crystal & system & method & remark & adsorption energy before reaction (negative if bound) [eV] \\
\hline
(2×1) Si0.5Ge0.5(100) with one chlorine atom chemisorbed on each atom of the surface dimers & etch step (*Ge)(*Si)SiCl2 + HCl(g) → (*Ge)SiCl3 + *SiH (HCl breaking the Si-Si back bond; once the site has reacted with 1 HCl), 1.22 nm² cell & r²SCAN+rVV10 & not checked against measurements; includes the strain of a crowded layer; one random arrangement of the alloy & -0.18 \\